Crystal & System & Method & Remark & Result \\
\hline
Pd(110)/w-Al0.67Sc0.33N(0001)/Pd(110) capacitor in short circuit & thickness 8 cation planes, cation-ordered alloy (zigzag chains of the less abundant cation), fcc-Pd strained in plane to the ferroelectric, atomically sharp interfaces, monodomain & LDA on r²SCAN+rVV10 geometries & not checked against measurements; the electrode is strained by up to 5.6%; an electrode reconstructed & normal component of the electric field within the film (negative if directed against the polarisation) -4.1 MV/cm \\
zircon-type O4SiZr & hydrogen at an interstitial site, charge 0, spin 1/2, about C1 symmetry, nucleus: Si with 4 O at 1.60 to 1.69 Å, 3.87 Å from the atom with the most spin & HSE06 & this charge is never the stable one; the isotropic part lacks core polarization & smallest-magnitude principal value of the ²⁹Si hyperfine tensor -6.19 MHz; ²⁹Si principal hyperfine coupling constant (intermediate in magnitude) -6.28 MHz; ²⁹Si A-tensor eigenvalue of greatest magnitude -7.75 MHz \\